Within SOGGA, Mg$_{3}$Pd$_{4}$Ga$_{2}$ [P-3m1] (+2.4% (0001) biaxial strain, out-of-plane dimension fixed) is found to have a ⟨σ$_{∥}$⟩ (tension positive) of 6.287 GPa.

Within MACE-MPA-0 (machine-learned potential), CrWPt$_{6}$ [P-6m2] is found to have a bulk modulus K of 255 GPa.

Cd$_{3}$Zn$_{3}$Se$_{5}$Te [P3m1] (+1.6% isotropic strain within the (0001) plane) was studied in HSE06 hybrid DFT, where its theoretical min. direct gap equals 1.379 eV, its strain energy per atom equals 3.628 meV/atom and its ⟨σ$_{∥}$⟩ (tension positive) equals 1.466 GPa.

Within r2SCAN meta-GGA, BaSrAg$_{2}$AsSb [Imm2] is found to have a V/N of 28 Å³ per atom.

Co$_{3}$Al$_{2}$Si [P4/mmm] (ferromagnetically ordered) was studied in r2SCAN meta-GGA, where its V/N equals 11 Å³ per atom.

Within DFT (PBEsol), Ca$_{2}$InBi$_{5}$ [I4/mmm] (remark: without LO-TO splitting) is found to have an ω$_{max}$(Γ) of 148 cm⁻¹.

TiNb$_{3}$S$_{6}$Se$_{2}$ [R-3m] was studied in r2SCAN meta-GGA, where its E$_{f}$ equals -1.2 eV per atom.

Within r2SCAN meta-GGA, AgGe$_{2}$Te$_{3}$ [C2/m] (ordered variant in C2/m) is found to have a density ρ of 6.878 g/cm^3, an average nearest-neighbor distance of 2.921 Å, an a of 7.195 Å, a b lattice parameter of 12.52 Å, a lattice parameter c of 7.224 Å and a lattice angle β of the conventional cell of 109.3 °.

Ti$_{3}$Co$_{2}$Ga$_{3}$ [P-62m] was studied in PET-OMat-S (machine-learned potential), where its E$_{f}$ equals -0.5 eV per atom.

Sn4Si3 [R3m] was studied in SevenNet-0 (machine-learned potential), where its V/N equals 29 Å³ per atom.

smithsonite (zinc carbonate) was studied in PBE0@PBE, where its theoretical E$_{g}$ equals 6.7 eV.

L12 Fe$_{3}$Ga (+1.5% strain applied along the [111] axis) was studied in WC, where its total magnetic moment per atom equals 1.7 Bohr magnetons per atom.

Within WC, Ba$_{2}$Ag$_{4}$Sn$_{2}$SeS$_{5}$Te$_{2}$ [P1] (remark: doubtful: it includes the strain energy of another functional's geometry) is found to have an E$_{f}$ of -0.7 eV per atom.

Ti$_{5}$VSn$_{2}$O$_{2}$ [Amm2] (pressurized to 9 GPa) was studied in r2SCAN meta-GGA, where its maximum first-shell O–neighbour separation r$_{max}$ equals 2.072 Å and its relative volume change equals -5.511 %.

CrFePt6 [P4/mmm] (-0.8% biaxial strain in the (110) plane) was studied in v2-sregTM, where its electronic density of states near the Fermi level (within about 0.2 eV) equals 1.054 states/eV per atom, its spin polarization ratio near the Fermi energy equals 28.03 % and its highest spin moment of any atom equals 3.344 μB.

Within r2SCAN meta-GGA, In3Ga4SbAs6 [R3m] is found to have a V/N of 26 Å³ per atom.

Within PBEsol+DMFT, ZrVSi [P-62m] is found to have a largest long-lived d-shell local moment in the paramagnetic state of 0.893 μB, a maximum instantaneous local moment of a d shell of 2.094 μB and an effective mass enhancement of 1.769.

Within r2SCAN meta-GGA, LaZnPO [R-3m] is found to have an a of 4.026 Å, a lattice parameter c of 31.54 Å, a density ρ of 5.653 g/cm^3 and an average nearest-neighbor distance of 2.418 Å.

Within HSE06 hybrid DFT, Fe$_{3}$As$_{2}$O$_{8}$ [P-1] is found to have an E$_{f}$ of -1.5 eV per atom.

Within revTPSS, La$_{5}$As$_{4}$Bi [I4/mmm] is found to have a V/N of 31 Å³ per atom.

Within DFT (PBEsol), ordered Ge$_{0.25}$Si$_{0.75}$O$_{2}$ [P2/m] (remark: without LO-TO splitting) is found to have an ω$_{max}$(Γ) of 944 cm⁻¹.

PbMoF6 [R-3m] was studied in r2SCAN+rVV10, where its theoretical E$_{g}$ equals 0.0 eV.

Within PBEsol+SOC, LiY$_{2}$RuO$_{6}$ [C2/m] is found to have a total magnetic moment per atom of 0.3 Bohr magnetons per atom.

Na₂ZnTiTe₄ (sodium zinc titanium telluride) [I4̄] was studied in HLE17, where its theoretical min. direct gap equals 1.353 eV.